Crystal; Case; Method; Remark; Reaction energy of the product desorption step [eV]
amorphous SiO2 (4.1 F nm⁻²); "etch step (*O)SiF3 + Cl(g) → *O• + SiClF3(g) (Cl• breaking the last Si-O back bond, from the Si side; once the site has reacted with 1 HF), at a site where one Si atom starts bonded to F at 1.56, F at 1.56, F at 1.57, O at 1.60 Å, 1.45 nm² cell"; HSE06-D3(BJ)//r2SCAN+rVV10; "not checked against measurements; one patch of a glass that a learned potential made; one site of one small amorphous model; the surface is metastable, as it has a lower form"; 0.41